First-principles data

With r2SCAN+rVV10, we obtain for a 6-atom zinc cluster on the bare (0001) face of β-Si3N4 (lowest-energy 3D or upright configuration) (remark: the surface is metastable, as it has a lower form) a r_min(Zn-Zn) within the cluster of 2.39 angstrom, a d_min(N_surf) of 1.90 angstrom, a cluster charge by Bader (QTAIM) partitioning of 2.14 e, a μ_spin(cluster), Hirshfeld of 0.0 μ_B and a cluster adhesion energy referenced to the unrelaxed gas-phase cluster in its supported shape (positive means bound) of 10.09 eV.